crystal & space group & case & functional & remark & result \\
\hline
Nb$_2$Ti$_5$C$_2$N$_6$ & No. 139 & - & a learned potential, which relaxed it where DFT didn't & - & volume from machine-learning force field relaxation without DFT refinement 10.33 Å^3/atom; MLIP formation energy of the MLIP-relaxed structure -1.314 eV per atom; ΔE$_{hull}$ from MLFF-only structural relaxation 145 meV atom⁻¹ \\
Ba$_3$S$_4$I$_2$ & No. 15 & - & DFT-HSE06 & - & calculated E$_{gap}$ 3.25 eV \\
AlKS$_2$ & No. 140 & - & DFT-HSE06 & - & calculated E$_{gap}$ 4.94 eV \\
θ-Al$_2$Cu(112) surface & No. 140 & - & DFT-r2SCAN & - & WF 4.42 eV \\
Sn$_2$Rb$_2$O$_3$ & No. 12 & - & DFT-r2SCAN & - & calculated minimum direct band gap 1.76 eV \\
Zn$_2$Rb$_3$CsO$_4$ & No. 8 & - & DFT-r2SCAN & - & volume per atom 19.7 Å^3/atom \\
TiGdAs & No. 139 & - & DFT-r2SCAN & - & largest site-resolved magnetic moment 7.26 Bohr magnetons; saturation magnetisation μ_0M_s 0.00 T; abs((N_↑ − N_↓)/(N_↑ + N_↓)) at E$_F$ 0.0 %; magnetic energy difference ΔE = E$_{other}$ − E$_{FM}$ (lowest-energy other order) -5 meV per magnetic atom \\
V$_2$ZnBaNa$_2$O$_8$ & No. 164 & - & DFT-r2SCAN & - & calculated minimum direct band gap 4.20 eV \\
diamond (C), doped with 10^17.3 cm⁻³ B, grown at 1700 °C & - & - & VASP (PBEsol with hybrid band edges) & an upper limit & log10 of the number of compensating elementary charges per cm³ 12 \\
HfO2: monoclinic HfO2 with 1 N and 1 Si added, and 1 O removed, in charge state +2, structure f8df16 & - & - & our DFT code (PBEsol) & - & energy referenced to the starting point -0.33 eV \\
Lu2CdS4 & Pnma & no spin & r2SCAN+rVV10 & - & ΔE$_f$ -1.87 eV per atom \\
Ag$_2$ScY & No. 225 & - & DFT-PBE & - & net spin moment 0.00 μB/atom \\
CuGaSe2, doped with 10^20.2 cm⁻³ Mg, grown at 950 °C with anion share 1 and copper share 1 & - & - & our DFT code (r2SCAN) & - & acceptor ionization energy E$_A$ 0.0408 eV \\
AlAuI$_4$ & No. 82 & - & DFT-HSE06 & - & calculated minimum direct band gap 3.42 eV \\
Pd$_{12}$Zr$_4$H & No. 156 & spin-restricted & DFT-r2SCAN & - & volume per atom 15.2 Å^3/atom \\
HfPbO$_4$(010) surface & No. 7 & - & band alignment in G0W0 (on r2SCAN's bands) & - & IP (G0W0) 8.65 eV; G0W0 electron affinity of the most stable surface 5.85 eV \\
TiN/HfO$_2$/SiO$_2$ (t_HfO$_2$ = 1.8 nm, t_SiO$_2$ = 0.4 nm, O plane with 3 N) & - & - & our DFT code (LDA) & - & V$_{th}$ 0.0558 V; sheet carrier concentration in the channel 13.7 10¹²/cm²; WF_eff 4.25 eV; interfacial work of separation 7.79 J m⁻² \\
CsScCl2F2 & P4/mmm & - & r2SCAN+rVV10 & - & volume per atom 24.1 Å^3/atom \\
AcInGe & I41md & (112) surface & DFT-r2SCAN & - & surface formation energy 0.61 J m⁻² \\
TlSbF$_6$ & No. 148 & - & DFT-r2SCAN & - & electronic dielectric permittivity ε$_{el}$ (r2SCAN meta-GGA) 2.51 \\
PtRb$_2$H$_6$ & No. 164 & - & DFT-r2SCAN & - & ΔE$_f$ -0.43 eV per atom \\
Ni$_4$Mo(121) surface & No. 87 & spin-restricted & DFT-r2SCAN & - & surface formation energy 2.50 J m⁻² \\
cadmium-doped InSe containing 20 mol% GaSe, with a dopant concentration of 10^16.7 cm⁻³, grown at 650 °C and anion share 1 & - & - & VASP (PBEsol with hybrid band edges) & in holes, at the solubility limit & log₁₀ of the upper limit on doping in cm⁻³ 16.19 \\
Si: the Si(001) surface with 1 B, 4 P and 1 H added, structure 8eb0b8 & - & - & our DFT code (PBEsol) & - & energy referenced to the starting point -3.52 eV \\